DFT results

Co6BSn2 [Fm-3m], (111) surface, 4.3 Å film by DFT-PBEsol -> electron work function 4.79 eV
(11-20) AlC2Hf4Se surface [P-6m2, no. 187], 5.0-Å-thick slab by DFT-PBEsol -> electron work function 3.74 eV
(100) NbO4Sr2 surface [I4/mmm, no. 139], 6.0-Å-thick slab by HSEsol -> electron work function 2.12 eV
SrMgPt2Sn [I-4m2], (100) surface, 8.7 Å film by DFT-r2SCAN -> electron work function 3.60 eV